DFT results

formula & space group & system & functional & remark & result \\
\hline
monoclinic HfO2 & P21/c & Ta on Hf's site next to Y on Hf's site, charge -1, spin 1/2, about C1 symmetry & PBEsol on HSE06 geometries & - & N↑ − N↓ summed over all Hf atoms 0.16 electrons; N↑ − N↓ summed over all O atoms 0.30 electrons; N↑ − N↓ summed over all Ta atoms 0.55 electrons; N↑ − N↓ summed over all Y atoms 0.00 electrons \\
ZrHfO$_{4}$ & Pc & W substituting for Hf complexed with the Hf vacancy, polar o-phase, (001) planes stacked Hf/Zr/Hf/Zr, q = -1, spin state S = 1/2, local symmetry ~C1 & HSE06 & this charge is never the stable one & N↑ − N↓ summed over all Hf atoms -0.01 electrons; N↑ − N↓ summed over all O atoms 1.02 electrons; N↑ − N↓ summed over all W atoms 0.00 electrons; N↑ − N↓ summed over all Zr atoms -0.01 electrons \\